Simulation summary

compound  system  functional  remark  binding energy of the Mo 3d5/2 photoemission line (zero at the Fermi level, calibrated using one measured line) [eV]  Mo 3d5/2 BE shift from the substrate signal [eV]
Mo(110) surface with a 1/2 ML (2×1) oxygen overlayer in threefold sites  surface Mo atom (bonded to 2 O and 10 Mo, and to N of the adsorbate; 0.9 Å below the adsorbate-free surface's top heavy atom) beside reacted Hf(NEt2)4 (split into C12H30HfN3 (on O) and C4H10N (on Mo)), adsorbate coverage of 0.55 per nm²  RPBE ΔSCF on r2SCAN+rVV10 geometries  its lab check passed, but had no case like this; other products may be lower  228.27  0.38